DFT results

Ag6Re2O8TeS (space group P21) by r²SCAN -> ρ<sub>calc</sub> 6.28 g/cm3, energy above the lowest-energy combination of other phases 83 meV atom⁻¹, cohesive energy per atom 4.24 eV per atom
trigonal V2TmK2RbO8 (space group P-3m1, trigonal) by HSEsol -> ρ<sub>calc</sub> 4.19 g/cm3, energy above the lowest-energy combination of other phases -10 meV atom⁻¹
Ba3GeNb32O56 (space group Pm) by r²SCAN -> ρ<sub>calc</sub> 6.29 g/cm3, energy above the lowest-energy combination of other phases 18 meV atom⁻¹, cohesive energy per atom 6.79 eV per atom
BiNiO<sub>3</sub> (bismuth nickelate) (space group R3c, rhombohedral) by r2SCAN+U -> ρ<sub>calc</sub> 9.05 g/cm3, energy above the lowest-energy combination of other phases 75 meV atom⁻¹, total DOS at the Fermi energy 0.16 per eV per atom